Formula; System; Method; Remark; Shortest H···O hydrogen-bond distance (adsorbate Br-H donor) [Å]; Largest change in d(Br–H) from the free to the adsorbed molecule [Å]
HBr adsorbed on amorphous SiO2 with 4.1 Si-CH3 per nm²; coverage 0.69 per nm², intact; r2SCAN+rVV10; one small patch, and a learned potential made the glass; 2.02; 0.017